Simulation summary

gaseous GaMe(tBu), name: (tert-butyl)(methyl)gallium by binary-encounter-Bethe (BEB) theory on Hartree-Fock orbitals with an ωB97M-V threshold (remark: not checked against measurements) → electron-impact total ionization cross section (TICS) at 8 eV 0.268 Å², electron-impact total ionization cross section (TICS) at 10 eV 0.745 Å², electron-impact total ionization cross section (TICS) at 12 eV 1.36 Å², electron-impact total ionization cross section (TICS) at 15 eV 2.77 Å², electron-impact total ionization cross section (TICS) at 20 eV 6.56 Å², electron-impact total ionization cross section (TICS) at 30 eV 11.9 Å²